Compound  System  Theory  Remark  Average binding energy per atom of the supported cluster, free-atom reference (positive = bound) [eV]
a 3-atom Nb cluster on bare monoclinic HfO2(-111)  lowest form found, unreacted with the surface  rev-vdW-DF2  the same calculation in r2SCAN+rVV10 missed its lab check; the program warned about an electronic state  5.10